Ta3RuVN5 (#156) | r2SCAN+SOC | density of states within about 0.2 eV of the Fermi energy 0.400 states/eV per atom
Ru3Zn (#187), +2% biaxial strain in the (10-10) plane | HSE | density of states within about 0.2 eV of the Fermi energy 0.412 states/eV per atom | Fermi-surface average of v_F 6.819 10⁵ m/s | total energy per atom referenced to zero strain 17.86 meV/atom | mean in-plane normal stress in the tension-positive convention 10.03 GPa
Pd2AgSn (#123), on the lattice of Au2AgSn | r2SCAN+rVV10 | density of states within about 0.2 eV of the Fermi energy 0.383 states/eV per atom
Pb2Si3 (#12) | optPBE-vdW | density of states within about 0.2 eV of the Fermi energy 0.084 states/eV per atom
ZrW2B2 (#139) | LDA+SOC | density of states within about 0.2 eV of the Fermi energy 0.294 states/eV per atom
Pd5Sn (#5) | mBEEF | density of states within about 0.2 eV of the Fermi energy 0.601 states/eV per atom
Ti2Co (#139) | HSE | density of states within about 0.2 eV of the Fermi energy 0.550 states/eV per atom | spin polarization P close to the Fermi level 13.94 % | maximum local spin moment 1.659 μB
RuAu (#129), on the lattice of NiAu | DFT-LDA | density of states within about 0.2 eV of the Fermi energy 0.901 states/eV per atom | Fermi-surface average of v_F 3.752 10⁵ m/s